Computed values

Task: estimate the DFT-r2SCAN result for the Al_Sb defect (site 1 of 2) in tetragonal BiCa8Sb5 [I-4] (1 in 10).
Answer: lattice parameter a 9.562 Å, c-axis length 9.461 Å, doped-site bond distance d_avg, averaged over the 8 nearest neighbours 3.499 Å and relative variation of the volume per atom 0.831 %

Task: estimate the DFT-r2SCAN result for Sb substituting for Sn in CoSn2 [I4/mcm] (6.25% Sb).
Answer: lattice parameter a 6.298 Å, c-axis length 5.457 Å, doped-site bond distance d_avg, averaged over the 15 nearest neighbours 3.140 Å and relative variation of the volume per atom 0.153 %

Q: What does DFT (LDA) give for a (100)-oriented surface of orthorhombic AlGaAs2 [Imm2] (9.3 Å film) (remark: doubtful)?
A: The density of states N(E) averaged over approximately EF ± 0.2 eV is 0.178 states/eV per atom.

Q: What does AM05 give for the neutral V_Se defect (site 2 of 2) in orthorhombic Zn8S5Se3 [Pmm2] (32-atom cell)?
A: The theoretical widest DOS gap near the Fermi level EF is 1.494 eV and the theoretical gap between the highest occupied and lowest unoccupied levels is 1.494 eV.

Task: estimate the DFT-r2SCAN result for tetragonal Pb7SnS2Se4Te2 [I4/mmm] (remark: doubtful: the gap is so narrow that the bands may be inverted).
Answer: conduction-band effective mass 0.14 m0

Q: What does DFT-HSE06 give for triclinic Cs3Te2Se2 [P-1] (remark: doubtful: it includes the strain energy of another functional's geometry)?
A: The formation energy from the elements is -0.86 eV/atom.

Q: What does PET-OMat-S (machine-learned potential) give for the neutral V_Cl defect in KCl (32-atom cell, K-rich)?
A: The formation energy is 0.34 eV.

Task: estimate the DFT-PBEsol result for tetragonal AcKCl4 [P4/mmm].
Answer: average high-frequency dielectric constant 2.992 and directionally averaged long-wavelength refractive index 1.730